DFT results

- rock-salt NaCl in #225, (110) face, 6.0 Å film: HSE06@PBE computed smallest direct gap 5.294 eV; vs measured: bulk NaCl (rock-salt, Fm-3m): band gap 8.5 eV (approximate)
- disilicon dinitride oxide in #36, (010) face, 11.1 Å film: LDA (remark: doubtful: it includes the strain energy of another functional's geometry) surface energy 2.3 J/m²
- TiWCP in P-6m2, S substituting for P (next to 6 Ti), 1 in 8: PBE substitution energy -0.6 eV
- intermetallic AgPd2AuSn2 in #164: SevenNet-0 (machine-learned potential) (remark: without LO-TO splitting) highest zone-center phonon 127 cm⁻¹
- manganese bismuth in #194, (11-20) face, 4.3 Å film: MACE-MPA-0 (machine-learned potential) surface energy 0.6 J/m²
- Ga2S2Te in I41md, neutral Ga interstitial, 30-atom cell, from the pure elements: PBE formation energy 1.7 eV
- ordered In0.5Ga0.25Al0.25As in #8: LDA lattice constant a 7.142 Å, lattice constant b 4.127 Å, lattice constant c 13.71 Å, density 5.226 g/cm³, mean distance to the nearest neighbour 2.494 Å, mean distance from As to its 4 nearest neighbours 2.529 Å
- ordered Ga0.2Al0.8N in #160: SevenNet-0+D3(BJ) (machine-learned potential) elastic constant C44 84.15 GPa
- intermetallic AuSn2 in #225, (111) face, 15.4 Å film: WC (remark: doubtful) density of states within about 0.2 eV of the Fermi level 0.549 states/eV per atom
- C15 ZrZn2: PBEsol lattice constant a 7.286 Å; vs measured: a = 7.381 Å (MgCu2 type)
- Ti3O in P-31c, neutral B interstitial, 48-atom cell, Ti-rich: PBE formation energy -0.5 eV
- aluminium sulfide in #167, S_i^0 defect, 30-atom cell, S-rich: PBEsol formation energy 2.7 eV
- copper zirconium antimonide (CuZr2Sb3) in #115, V_Sb^0 defect (8-fold site), 24-atom cell, from the pure elements: PBE (remark: doubtful: it includes the strain energy of another functional's geometry) formation energy 2.9 eV
- ordered MgGe0.5Si0.5N2 in #7, Ge_Mg^0 defect (site 2 of 2), 32-atom cell: PBEsol mean outward shift of the defect site's first shell of neighbours 0.120 Å, largest shift of a host atom 0.463 Å
- In3P2As in #6: PBE (remark: doubtful: the gap is so narrow that the bands may be inverted) hole mass (harmonic mean over directions) 0.058 m_e
- lutetium yttrium oxide (LuYO3) in #156, (11-20) face, 3.6 Å film: BLYP computed band gap 3.1 eV